H interstitial close to the Si(001)/HfO₂ interface, 0.5 Å into the Si from interface 2, the lower (001) face of Si against HfO2, bonded to 1 O at charge +1, bonded to 2 Hf at charge -1 / hybrid DFT (HSE06) (remark: one site in one model; its depth differs with its charge; this method missed its lab check) / effective correlation energy U (charge 0) -2.85 eV
near-interfacial Si-site C in the Al₂O₃/4H-SiC(0001) system, 0.6 Å deep in 4H-SiC from interface 2, Al₂O₃ on the (000-1) C face, 4-fold C-coordinated site / DFT (r2SCAN) (remark: one site in one model; includes a wider rearrangement of the stack; the same calculation in HSE06 missed its lab check) / effective correlation energy U (charge +1) 0.27 eV / effective correlation energy U (charge 0) -0.79 eV
interstitial O in amorphous Ga-Zn oxide (Ga:Zn = 1:1), at a site where it rests at charge 0 as a peroxide ion, with O bonded to Zn at 1.96 Å, Zn at 2.07 Å, and O bonded to Zn at 2.03 Å, Zn at 2.16 Å, Zn at 2.19 Å, Zn at 2.42 Å / DFT (r2SCAN) (remark: a learned potential made the glass; not checked against measurements, and a related check on crystals missed; a single hole may be bound too weakly; one site in one model; may include the glass's own relaxation; a lower form of another sort isn't counted) / effective correlation energy U -0.12 eV
interstitial C near the interface of SiO2 on the polar faces of 4H-SiC (model 3), 5.4 Å into the 4H-SiC from interface 2, the C face, (000-1), of 4H-SiC against SiO2, bonded to 1 C + 2 Si at charge +2, bonded to 4 Si at charge -2 / HISS (remark: one site in one model; the defect moves or rebonds away from this site; its depth differs with its charge; the same calculation in HSE06 missed its lab check) / effective correlation energy U (charge -1) 0.25 eV
V_In close to the interface of HfO₂ and In-terminated InAs(001), 0.2 Å deep in InAs from its bottom cation-terminated (001) interface with HfO₂ (interface 2), site with 2 As and 3 O nearest neighbors / DFT (r2SCAN) (remark: one site in one model; includes a wider rearrangement of the stack; the defect moves or rebonds away from this site; not converged with the cell's size; the same calculation in HSE06 missed its lab check) / effective correlation energy U (charge -2) 0.04 eV
H interstitial close to the Ge(001)/HfO₂ interface, 0.4 Å into the Ge from interface 2, the lower (001) face of Ge against HfO2, bonded to 1 O at charge +1, bonded to 1 O at charge -1 / HISS (remark: one site in one model; includes a wider rearrangement of the stack; its rebonding leaves an atom further out short of a bond; the H stays a proton, with its electrons on the stack's own atoms; its depth differs with its charge; the same calculation in HSE06 missed its lab check) / effective correlation energy U (charge 0) -3.74 eV
Ga vacancy near the SiO₂/GaN interface, polar faces, in GaN, 3.3 Å from interface 1 (GaN (0001), Ga face, against SiO₂), 4 N neighbours / TASK (remark: one site in one model; the defect moves or rebonds away from this site; a broken-symmetry spin state; the same calculation in HSE06 missed its lab check) / effective correlation energy U (charge +2) -0.71 eV / effective correlation energy U (charge +1) -0.18 eV
Si vacancy near the interface between SiO₂ and relaxed Si₀.₅Ge₀.₅(001), 0.8 Å into the Si0.5Ge0.5 from interface 2, at a site bonded to 1 Ge + 2 O + 1 Si / DFT (r2SCAN) (remark: one site in one model; the defect moves or rebonds away from this site; includes a wider rearrangement of the stack; the same calculation in HSE06 missed its lab check) / effective correlation energy U (charge 0) 0.33 eV
Al vacancy near the interface of Si₃N₄ on polar Al₀.₂₅Ga₀.₇₅N surfaces, at 3.2 Å into Al₀.₂₅Ga₀.₇₅N off interface 1, the Al₀.₂₅Ga₀.₇₅N (0001) metal-polar face bordering Si₃N₄, with bonds to 4 N / HISS (remark: one site in one model; a nearby site is lower; a lower state of another sort isn't counted; the defect moves or rebonds away from this site; the same calculation in HSE06 missed its lab check) / effective correlation energy U (charge -2) 0.47 eV
O interstitial defect in the vicinity of the monoclinic HfO₂(001)/a-SiO₂ interface, 2.1 Å into the monoclinic HfO2 from interface 1, bonded to 1 O at charge +2, bonded to 1 Hf + 2 Si at charge -2 / hybrid DFT (HSE06) (remark: one site in one model; includes a wider rearrangement of the stack; the defect moves or rebonds away from this site; not converged with the cell's size; its depth differs with its charge; this method missed its lab check) / effective correlation energy U (charge +1) -1.33 eV / effective correlation energy U (charge 0) 1.56 eV
Ga vacancy near the SiO₂/Al₀.₂₅Ga₀.₇₅N interface, polar faces, at 5.8 Å into Al₀.₂₅Ga₀.₇₅N off interface 1, the Al₀.₂₅Ga₀.₇₅N (0001) metal-polar face bordering SiO₂, with bonds to 4 N / hybrid DFT (HSE06) (remark: one site in one model; the defect moves or rebonds away from this site; not converged with the cell's size; a broken-symmetry spin state; this method missed its lab check) / effective correlation energy U (charge +1) -0.79 eV
interstitial O near the interface of amorphous Al2O3 on amorphous In3GaZn2O8, 6.2 Å into the amorphous In3GaZn2O8 from interface 2, bonded to 1 In + 2 O at charge +2, bonded to 2 In + 1 Zn at charge -2 / DFT (r2SCAN) (remark: one site in one model; not converged with the cell's size; the same calculation in HSE06 missed its lab check) / effective correlation energy U (charge +1) 0.33 eV
interstitial H atom close to the interface of a-Al₂O₃ with bixbyite-type In₂O₃(001), bixbyite In₂O₃, d = 2.3 Å from interface 1, coordinated by 1 O for q = +1 and by 2 In for q = -1 / hybrid DFT (HSE06) (remark: one site in one model; its depth differs with its charge; this method missed its lab check) / effective correlation energy U (charge 0) -3.83 eV
an O vacancy near the interface of amorphous Al2O3 on ZnO(11-20), 4.2 Å into the amorphous Al2O3 from interface 1, at a site bonded to 3 Al / hybrid DFT (HSE06) (remark: one site in one model; a lower structure may be missing; this method missed its lab check) / effective correlation energy U (charge +1) -1.66 eV
oxygen interstitial close to the amorphous HfO₂/amorphous In₃GaZn₂O₈ interface, at a depth of 5.9 Å in amorphous HfO₂ from interface 1, bonded to 2 Hf + 1 O for q = +2 and to 3 Hf for q = -2 / TASK (remark: one site in one model; includes a wider rearrangement of the stack; the defect moves or rebonds away from this site; not converged with the cell's size; its depth differs with its charge; the same calculation in HSE06 missed its lab check) / effective correlation energy U (charge -1) -0.78 eV
Ga vacancy near the interface of coherently strained Al₀.₅Ga₀.₅N on GaN(0001), in GaN, 1.0 Å from interface 1 (GaN (0001), Ga face, against Al₀.₅Ga₀.₅N), 4 N neighbours / HISS (remark: one site in one model; the defect moves or rebonds away from this site; includes a wider rearrangement of the stack; a broken-symmetry spin state; the same calculation in HSE06 missed its lab check) / effective correlation energy U (charge +2) -1.15 eV